O₆Pt₂RhZn [Cmmm, #65] by r2SCAN meta-GGA (remark: doubtful: the k-mesh, or the interpolation on it, may be too coarse) → largest spin moment on one atom 0.315 μB
BeHSbSr [P3m1, #156], neutral interstitial beryllium, simulation box of 72 atoms by mTASK → largest spin moment on one atom 0.218 μB
K₂O₄OsRb [I4̄m2, #119] by r2SCAN+rVV10 → largest spin moment on one atom 0.471 μB
ErO₈P₂Rb₃ [P3̄m1, #164] by r2SCAN meta-GGA → largest spin moment on one atom 2.922 μB